Calculated properties

P hop via Si3+–O–Si4+ in model E of the SiO2/Si(110) interface (crossing 1, ∠Si–O–Si = 115°) by PET-MAD (a learned potential) → form. energy w.r.t. the atom in c-Si 4.02 eV, net energy change on hopping 0.318 eV
the insertion of SiF(NH2) into H3Ge-NH2 by ωB97M-V (PySCF, def2-TZVPD, basis: jun-cc-pV(T+d)Z) → prereactive complex binding energy 39.69 kJ mol⁻¹, energy of the insertion transition state relative to the free reactants 20.17 kJ mol⁻¹, overall reaction energy -202.27 kJ mol⁻¹
Σ5(310) boundary in molybdenum with C occupying interstice 3 and S replacing the tightly packed host atom by PET-MAD (a learned potential) → E_seg per defect -2.12 eV, excess volume Vex 1.05 angstrom
oxygen diffusion step along O–Si(IV)–O at the interface between (001) silicon and SiO2 (model B, around site no. 21, with Si–O–Si angles of 150° and 141°) under a strain of -1.5% by PET-MAD (a learned potential) → net energy change on hopping 0.00928 eV, Em 0.285 eV